A neutral Sr vacancy in SrMg6Ga2 [P4/mmm] (36-atom cell) was studied in r²SCAN, where its average DOS within approximately ±0.4 eV of the Fermi level equals 0.406 states/eV per atom.

C substituting for O (C_O) (site 3 of 4) in BaNb7O9 [P4/mmm, tetragonal] (11.1% C) was studied in LDA, where its average DOS within approximately ±0.4 eV of the Fermi level equals 0.333 states/eV per atom.

Within r²SCAN+rVV10+SOC, a neutral Ge antisite on the Au site (Ge_Au) (site 2 of 3) in La2Au4AgGe3 [P-4m2, tetragonal] (30-atom cell) is found to have an average DOS within approximately ±0.4 eV of the Fermi level of 0.378 states/eV per atom.

Within r²SCAN+SOC, CaIrIn4 [Pmma, orthorhombic] is found to have an average DOS within approximately ±0.4 eV of the Fermi level of 0.253 states/eV per atom.

A neutral Ru antisite on the Ge site (Ru_Ge) in Ru4Zn2GaGe [P4/mmm, tetragonal] (32-atom cell) was studied in r²SCAN+SOC, where its average DOS within approximately ±0.4 eV of the Fermi level equals 1.036 states/eV per atom.

A neutral Rh-on-Ti antisite in TiRh5As [P4/mmm] (28-atom cell) was studied in vdW-DF3-opt2, where its average DOS within approximately ±0.4 eV of the Fermi level equals 0.885 states/eV per atom.

Gd substituting for In (Gd_In) in AuIn2 [Fm-3m, cubic] (1 in 16) was studied in PBEsol+U (remark: doubtful), where its average DOS within approximately ±0.4 eV of the Fermi level equals 0.362 states/eV per atom.

A neutral Ge monovacancy (V_Ge) in Pd6Ge2S [P31m, trigonal] (27-atom cell) was studied in vdW-DF-cx, where its average DOS within approximately ±0.4 eV of the Fermi level equals 0.351 states/eV per atom.